r2SCAN meta-GGA predicts that hafnium-site barium complexed with oxygen-site sulfur (Ba_Hf–S_O) in monoclinic HfO2 (space group P2_1/c, #14) (most favourable atomic arrangement for each defect charge) (remark: not checked against measurements) has a relaxation volume (charge -2, Fermi level at the valence band top) of 23.1 Å³, a relaxation volume (charge -2, Fermi level at the conduction band bottom) of 21.4 Å³, a slope of the formation energy with tensile biaxial strain in the (001) plane (charge -2, Fermi level at the valence band top) of -665 meV/% and a slope of the formation energy with tensile strain under uniaxial stress along [100] (charge -2, Fermi level at the valence band top) of -191 meV/%.
DD-r2SCAN gives the carbon self-interstitial complexed with a nitrogen interstitial defect (C_i–N_i) in 4H-CSi (most favourable atomic arrangement for each defect charge) (remark: not checked against measurements) a relaxation volume (charge +1, Fermi level at the valence band top) of 18.5 Å³, a relaxation volume (charge +1, Fermi level at the conduction band bottom) of 19.0 Å³, a slope of the formation energy with tensile biaxial strain in the (001) plane (charge +1, Fermi level at the valence band top) of -753 meV/%, a slope of the formation energy with tensile strain under uniaxial stress along [100] (charge +1, Fermi level at the valence band top, minimum over orientations) of -448 meV/% and a slope of the formation energy with tensile strain under uniaxial stress along [100] (charge +1, Fermi level at the valence band top, maximum over orientations) of -5 meV/%.
r2SCAN meta-GGA gives selenium on a lattice site complexed with a nitrogen interstitial defect (Se_Si–N_i) in c-Si (most favourable atomic arrangement for each defect charge) a relaxation volume (charge +1, Fermi level at the valence band top) of 15.2 Å³, a relaxation volume (charge +1, Fermi level at the conduction band bottom) of 12.4 Å³, a slope of the formation energy with tensile biaxial strain in the (001) plane (charge +1, Fermi level at the valence band top, minimum over orientations) of -152 meV/%, a slope of the formation energy with tensile biaxial strain in the (001) plane (charge +1, Fermi level at the valence band top, maximum over orientations) of -45 meV/%, a slope of the formation energy with tensile strain under uniaxial stress along [110] (charge +1, Fermi level at the valence band top, minimum over orientations) of -136 meV/% and a slope of the formation energy with tensile strain under uniaxial stress along [110] (charge +1, Fermi level at the valence band top, maximum over orientations) of 9 meV/%.
DFT (PBEsol) predicts that a carbon interstitial defect (C_i) in theta-Al2O3 (minimum-energy geometry along the jump path) (remark: not checked against measurements) has a relaxation volume (charge -2, Fermi level at the valence band top) of 15.0 Å³ and a relaxation volume (charge -2, Fermi level at the conduction band bottom) of 0.6 Å³.
r2SCAN meta-GGA predicts that aluminum-site magnesium complexed with a vacancy on the oxygen sublattice (Mg_Al–V_O) in rhombohedral perovskite AlLaO3 (most favourable atomic arrangement for each defect charge) (remark: rough, as the host's stress is far from linear; not checked against measurements) has a relaxation volume (charge 0) of 4.5 Å³.
r2SCAN meta-GGA predicts that aluminum-site magnesium complexed with aluminum-site zirconium (Mg_Al–Zr_Al) in wurtzite AlN (most favourable atomic arrangement for each defect charge) (remark: not checked against measurements) has a relaxation volume (charge -1, Fermi level at the valence band top) of 14.2 Å³, a relaxation volume (charge -1, Fermi level at the conduction band bottom) of 7.4 Å³, a slope of the formation energy with tensile biaxial strain in the (001) plane (charge -1, Fermi level at the valence band top) of -507 meV/%, a slope of the formation energy with tensile strain under uniaxial stress along [100] (charge -1, Fermi level at the valence band top, minimum over orientations) of -186 meV/% and a slope of the formation energy with tensile strain under uniaxial stress along [100] (charge -1, Fermi level at the valence band top, maximum over orientations) of -170 meV/%.